{"compound": "Si–Ge oxidation reaction between ClO⁻ and the Si(OH)3–GeH3 molecular cluster model of SiGe in aqueous solution", "system": "oxidation in a single elementary step, 1 molar etchant, 3 more waters included explicitly", "method": "ωB97M-V/C-PCM//B3LYP-D4", "remark": "this method missed its lab check; the change with temperature is unreliable; only the oxidant's O transfer was searched, and its Cl transfer may be much faster; ωB97M-V's barriers for Ge and SiGe are far above those from measured etch rates", "common logarithm of the transition-state theory (TST) rate per bond per second in 1 molar etchant at 80 °C": 5.6}
{"compound": "SnF4(001) slab", "system": "reaction Sn* + 4 F* + 3 H2(g) → Sn vacancy + SnH3F(g) + 3 HF(g) at a top Sn atom (originally bonded to 6 F), 1.65 nm² slab cell", "method": "r2SCAN+rVV10", "remark": "this method missed its lab check on which materials etch", "overall energy of reaction per atom etched [eV]": 5.66}